{"compound": "antiparallel bilayer of H-WTe2 on PtS2 midway between AbC AcA and AbC BaB stacking", "system": "stacking listed bottom to top, anions in uppercase, layers strained to a common in-plane lattice constant", "method": "optB86b-vdW", "remark": "not checked against measurements; sensitive to the choice of valence shells", "energy relative to AbC AcA stacking [meV per unit cell]": 37.20, "vdW gap d_vdW (atomic plane to atomic plane) [Å]": 3.249}
{"compound": "antiparallel bilayer of H-WTe2 on SnS2 with its upper layer shifted 5/12 of the cell's long diagonal from AbC CbC stacking", "system": "sites lettered from the bottom, anions in capitals, strained to a common lattice, AbC AcA is at 1/3", "method": "r2SCAN+rVV10", "remark": "not checked against measurements; rough, as the gap is nearly or fully closed", "energy relative to AbC AcA stacking [meV per unit cell]": 13.27, "vdW gap d_vdW (atomic plane to atomic plane) [Å]": 3.340, "electrostatic potential difference (vacuum above minus vacuum below) [mV]": 163.6}